{"compound": "CuIr2Ti", "space_group": "P4/mmm", "method": "optB88-vdW", "remark": "doubtful: it includes the strain energy of another functional's geometry", "formation energy [eV atom⁻¹]": -0.5}
{"compound": "ZrBi2BaO6", "space_group": "R-3", "system": "pressurized to 4.5 GPa", "method": "DFT-r2SCAN", "average volume per atom [Å³/atom]": 17}